DFT results

[GGA-PBEsol] Cd4SrO5 (space group I4/m, tetragonal) (remark: without LO-TO splitting): highest zone-center phonon = 425 cm-1
[DFT-LDA] NiZnAl (space group P42/mmc, tetragonal): density of states within about 0.2 eV of the Fermi level = 0.358 states/eV per atom
[rVV10] ZrCl4 (space group I-42m, tetragonal), at 4 GPa: theoretical smallest direct gap = 3.821 eV
[GLLB-SC] C6N4 (space group P21/c, monoclinic), at 0.5 GPa: theoretical smallest direct gap = 3.204 eV
[GGA-PBEsol] Ba2Te2SeS (space group P1, triclinic), under biaxial strain of +1.2% in the (001) plane: volume = 35.4 Å³/atom
[HSE] Sc2TiAl (space group Fm-3m, cubic): theoretical band gap = 0.00 eV
[GGA-PBEsol] Ag4Au2TaNbS8 (space group P-4m2, tetragonal), under biaxial strain of -1% in the (001) plane: lowest optical phonon at the zone centre (negative if imaginary) = 18.30 cm⁻¹
[HSE] CaAu2In2 (space group I4/mmm, tetragonal): theoretical band gap = 0.00 eV
[optB88-vdW] YTiSb (space group P4/nmm): formation energy = -0.76 eV/atom
[PET-MAD-S 1.6 (machine-learned potential)] KGaTe2 (space group I4/mcm, tetragonal): elastic constant C44 = 12.14 GPa, Poisson's ratio (Hill average) = 0.226, longitudinal speed of sound in a polycrystal = 2.909 km/s, transverse speed of sound in a polycrystal = 1.730 km/s, elastic Debye temperature = 179.1 K
[rVV10] Ti2TaS5Se (space group P3m1, trigonal): volume = 20.1 Å³/atom
[HSE] AlNbO4 (space group Cmmm, orthorhombic): theoretical band gap = 2.92 eV